DFT results

r²SCAN predicts that the Sc-Co-Ni-Cu compound Sc4CoNi2Cu in R-3m, #166 has a Sc 3d orbital occupancy per atom of 2.0, an E_F-referenced center of mass of the occupied Sc 3d partial DOS of -2.02 eV, a Co 3d orbital occupancy per atom of 7.9, an E_F-referenced center of mass of the occupied Co 3d partial DOS of -2.02 eV, a Ni 3d orbital occupancy per atom of 8.8 and an E_F-referenced center of mass of the occupied Ni 3d partial DOS of -2.19 eV. r²SCAN predicts that Rh6CuZn in C2/m (remark: metallic, and in good metals electrons carry most of the heat) has a Pugh ratio (K/G) of 2.29, a compressional wave velocity of 5.77 km/s, a transverse elastic wave velocity v_t of 3.03 km/s, a mean sound velocity v_m of 3.39 km/s, a Debye temperature θ_D of 425 K and an amorphous limit of the lattice thermal conductivity of 1.2 W/m·K. r2SCAN shifted to the HSE06 gap gives Na8GeO6 in P63cm, #185 a refractive index in the long-wavelength limit of 1.60, a high-frequency dielectric constant of 2.56, a refractive index at a wavelength of 589 nm of 1.64, a double refraction at long wavelengths of 0.015, an optical birefringence at 589 nm of 0.016 and an Abbe number (ν_d) of 20. r²SCAN gives the scandium aluminum nitride Sc3AlN2 in P63/mmc, #194 a magnitude of C_Q(N) of 0.209 MHz and a highest ν_NQR(N) of 0.157 MHz. r2SCAN+rVV10 gives Gd[B(OH)4](SO4)·2H2O in P21/m a μ_Gd of 6.89 μB. r²SCAN predicts that Er2CuGe4O12 in P-1, #2 has a Pugh ratio (K/G) of 2.24, a compressional wave velocity of 5.26 km/s, a transverse elastic wave velocity v_t of 2.78 km/s, a mean sound velocity v_m of 3.11 km/s, a Debye temperature θ_D of 394 K and an amorphous limit of the lattice thermal conductivity of 1.1 W/m·K. r²SCAN gives the Sc-Mg-Nb compound Sc2MgNb in P4/mmm, #123 a Sc 3d orbital occupancy per atom of 1.9, an E_F-referenced center of mass of the occupied Sc 3d partial DOS of -1.18 eV, a Nb 4d orbital occupancy per atom of 4.4 and an E_F-referenced center of mass of the occupied Nb 4d partial DOS of -1.46 eV. r2SCAN+rVV10 predicts that Hg4Te3Se in Pmn21, #31 has a ⟨q_Bader⟩(Hg) of 0.24 e, a ⟨q_Bader⟩(Te) of -0.17 e and a ⟨q_Bader⟩(Se) of -0.44 e.